| compound | system | functional | remark | result |
|---|---|---|---|---|
| Ga vacancy near the interface of SiO2 on polar GaN | 0.6-Å depth in GaN relative to interface 1, (0001) (Ga-polar) GaN face adjoining SiO2, bonded to 3 N plus 1 O atoms | HISS | one site in one model; a metastable level in HSE06; includes a wider rearrangement of the stack; the carrier is trapped on other atoms nearby; the same calculation in HSE06 missed its lab check | thermodynamic charge transition level ε(+2/+1) referenced to the GaN valence band maximum 1.06 eV; thermodynamic charge transition level ε(+1/0) referenced to the GaN valence band maximum 3.56 eV |
| V_N near the interfaces of Si3N4 on polar-terminated GaN | a-Si3N4/GaN(0001) Ga-face, interface 1, 1.2 Å into the a-Si3N4 | HISS | one site in one model; a metastable level in HSE06; the same calculation in HSE06 missed its lab check | thermodynamic charge transition level ε(+3/+2) referenced to the GaN valence band maximum 1.60 eV |
| Ga-site vacancy close to the Al2SiO5/GaN(0001) interface | d = 3.5 Å into GaN, interface 1: Ga-polar GaN(0001)/Al2SiO5 | TASK | one site in one model; a metastable level in HSE06; the defect moves or rebonds away from this site; includes a wider rearrangement of the stack; the same calculation in HSE06 missed its lab check | thermodynamic charge transition level ε(+2/+1) referenced to the GaN valence band maximum 1.75 eV |
| C on N's site with added H near the interface of Al2O3 on GaN(0001) | d = 4.1 Å into GaN, interface 1: Ga-polar GaN(0001)/Al2O3 | TASK | one site in one model; one charge is only metastable; the same calculation in HSE06 missed its lab check | thermodynamic charge transition level ε(+1/0) referenced to the GaN valence band maximum -0.47 eV |
| near-interface V_Ga, fully strained (pseudomorphic) Al0.25Ga0.75N on GaN(0001) | 3.6 Å deep in GaN from interface 1, the Ga-polar (0001) face of GaN in contact with Al0.25Ga0.75N, 4-fold N coordinated | HSE06 | one site in one model; the defect moves or rebonds away from this site; this method missed its lab check | thermodynamic charge transition level ε(+3/0) referenced to the GaN valence band maximum 0.86 eV; conduction band minimum of GaN minus the (+3/0) charge transition level 2.35 eV; thermodynamic charge transition level ε(+3/0) referenced to the Al0.25Ga0.75N valence band maximum 1.11 eV; conduction band minimum of Al0.25Ga0.75N minus the (+3/0) charge transition level 2.60 eV |